crystal & symmetry & method & remark & result \\
\hline
Cs2 O7 Pa2 Rb1 & No. 139 & r²SCAN & - & mean Bader basin volume (Cs) 34.3 Å³; mean Bader basin volume (Rb) 22.8 Å³; mean Bader basin volume (Pa) 15.5 Å³; mean Bader basin volume (O) 15.7 Å³ \\
Pd1 Sr5 & No. 51 & r²SCAN & - & log moment slope with log volume 0.31; hydrostatic bulk modulus 14.7 GPa \\
K4 O12 Pu3 Rb1 & No. 229 & HSE & - & computed least direct gap 2.51 eV \\
F1 Ni1 Sb1 & No. 31 & r²SCAN & - & elastic constant (C44) 42.9 GPa; elastic constant (C55) 31.8 GPa; elastic constant (C66) 17.1 GPa \\
MgAu3 & Cmcm & r²SCAN & - & mean interband ε2 from 800 to 2500 nm 55 \\
Ge1 Mn1 Ru1 Ti1 & No. 119 & r²SCAN & - & elastic constant (C11) 258 GPa; elastic constant (C12) 103 GPa; elastic constant (C13) 156 GPa; elastic constant (C33) 185 GPa; elastic constant (C44) 99.6 GPa; elastic constant (C66) 74.3 GPa \\
C1 N1 Y4 & No. 74 & r²SCAN & - & mean Bader charge (Y) 1.43 e; mean Bader charge (C) -2.43 e; mean Bader charge (N) -2.07 e \\
Pd5Si & C2/m & r²SCAN & metallic, and in good metals electrons carry most of the heat & bulk over shear modulus 3.78; longitudinal sound speed 4.73 km/s; transverse sound speed 2.09 km/s; mean sound speed 2.36 km/s; Debye temperature 288 K; minimum lattice thermal conductivity 0.83 W/(m K) \\
Na1 O12 P3 Sn2 & No. 148 & r²SCAN & - & electron density of states mass 0.51 m_e; effective density of conduction states at 300 K 9.2e+18 per cm³; distance to the next conduction band 0.67 eV; hole mass 13 m_e; hole density of states mass 15 m_e; effective density of valence states at 300 K 1.5e+21 per cm³ \\
Cr1 O4 U1 & No. 60 & r2SCAN+U & - & effective density of valence states at 300 K 9.7e+20 per cm³; distance to the next valence band of its spin 0.00 eV; distance to the valence top of the other spin 1.03 eV \\
La1 Rh4 Si4 Y1 & No. 123 & r²SCAN & - & unscreened plasma energy of free electrons 3.77 eV; least unscreened plasma energy over polarisations 3.45 eV; lowest plasmon 16.07 eV; plasmonic quality −ε1/ε2 at 633 nm 0.04; sunlight absorbed by an opaque piece 44 %; daylight through a 10 nm film 33 % \\
As2 Ca6 P1 S1 & No. 14 & r2SCAN+rVV10 & - & mean Bader basin volume (Ca) 15.9 Å³; mean Bader basin volume (As) 49.9 Å³; mean Bader basin volume (P) 41.4 Å³; mean Bader basin volume (S) 35.8 Å³ \\
Mn1 Na2 Te6 Zr2 & No. 12 & HSE & - & computed band gap 0.81 eV \\
Cu2 O5 Pt1 & No. 15 & r2SCAN+U & - & formation energy -0.57 eV/atom \\
Sr2IrO4 & I4/mmm & r²SCAN & metallic, and in good metals electrons carry most of the heat & bulk over shear modulus 2.19; longitudinal sound speed 5.70 km/s; transverse sound speed 3.04 km/s; mean sound speed 3.39 km/s; Debye temperature 421 K; minimum lattice thermal conductivity 1.1 W/(m K) \\
As3 Sc8 Si1 Te4 & No. 166 & r²SCAN & - & elastic constant (C11) 143 GPa; elastic constant (C12) 39.0 GPa; elastic constant (C13) 49.6 GPa; elastic constant (C33) 131 GPa; elastic constant (C44) 60.4 GPa; elastic constant (C14) -15.6 GPa \\